- F-substituted H:Si(100)-(2×1) (0.8 F/nm² replacing H, originally one H per dimer atom), recoil ejection of F from the surface, outermost F coordinated to 1 Si of the surface, kicked straight out along the normal, lateral cell area 1.18 nm², 0 K: r²SCAN+rVV10 on r²SCAN geometries (remark: the same calculation in r2SCAN missed its lab check on differences between elements' cohesive energies) energy required to fully detach neutral F without re-optimisation of any atomic positions 5.85 eV
- β-Si3N4(0001) surface with 6.0 NH2/nm² and 6.0 NH/nm², recoil ejection of NH2 from the surface, whole NH2 group kicked along the outward surface normal, 1 N–Si bond to the surface, group's N atom 0.86 Å below the topmost atom, 1.50 nm² cell, 0 K: RPBE on r²SCAN geometries (remark: not checked against measurements) energy to remove a neutral NH2 fragment to infinity without any relaxation 4.37 eV
- (100) face of Si0.5Ge0.5, 2×1 reconstructed and covered with one hydrogen per dimer atom, after gaining 0.8 HF units per square nanometer, recoil ejection of H from the surface, outermost H coordinated to 1 Ge of the surface, kicked straight out along the normal, lateral cell area 1.22 nm², 0 K: HSE06 on r²SCAN geometries (remark: not checked against measurements) energy required to fully detach neutral H without re-optimisation of any atomic positions 3.15 eV